| Formula | Space group | Functional | Isochoric specific heat capacity (298 K) [J/g·K] |
|---|---|---|---|
| HgPrCsSe3 | Cmcm | r2SCAN+rVV10 | 0.205 |
| BiAsS3 | Pnma | r2SCAN+rVV10 | 0.307 |
| LiBa4CuO4(CO3)2 | I-42m | r²SCAN | 0.415 |
| Sn2ZnMgAs4 | I-4 | r2SCAN+rVV10 | 0.298 |
| Ta4Ag2O11 | R-3c | r²SCAN | 0.295 |
| CdAg2GeS4 | Pna2_1 | r²SCAN | 0.347 |
| RhMnTiGe | F-43m | r²SCAN | 0.325 |
| Sc2BaS4 | Pnma | r²SCAN | 0.450 |
| Ga2Sr3N4 | Pnna | r²SCAN | 0.407 |
| Fe2BaSe3 | Pm | r2SCAN+rVV10 | 0.293 |
| ordered MgSe0.2S0.8 | I4/mmm | r²SCAN | 0.690 |
| BaNa4Cl6 | Cmcm | r2SCAN+rVV10 | 0.594 |
| Cd2Si2AsP3 | C2 | r²SCAN | 0.385 |
| As2Te3O11 | P-1 | r2SCAN+rVV10 | 0.418 |
| Cu3K2P4O12F4 | P2_1/c | r²SCAN | 0.658 |
| Zn2HgTe3 | Cc | r2SCAN+rVV10 | 0.203 |
| Mg4P6N12S | I-43m | r²SCAN | 0.688 |
| FeGa2P3O12 | C2 | r2SCAN+U | 0.600 |
| KFe3(SeO4)2(OH)6 | R-3m | r2SCAN+U | 0.696 |
| Ag3PSe4 | Pmn21 | r²SCAN | 0.281 |
| ordered BaSe0.2S0.8 | Immm | r2SCAN+rVV10 | 0.269 |
| NpHg2O4 | P-1 | r2SCAN+rVV10 | 0.212 |
| ordered Mg0.5Zn0.5O | Pmc2_1 | r²SCAN | 0.624 |
| Ca6CoC2N7 | P2_12_12 | r²SCAN | 0.721 |
| Tb(SO4)F·H2O | P2_1/c | r²SCAN | 0.535 |
| Sr6YRhB6O18 | R-3 | r²SCAN | 0.504 |
| VFe3Se4 | P-4 | r²SCAN | 0.346 |
| NaMg(SO4)F·2H2O | P21/m | r²SCAN | 1.03 |
| ordered In0.75Ga0.25P | P-43m | r²SCAN | 0.332 |
| Co(NO3)2·2H2O | P2_1/c | r2SCAN+U+rVV10 | 0.947 |
| SrBiO5N | Cm | r²SCAN | 0.370 |
| Ag2S2O7 | P-1 | r²SCAN | 0.481 |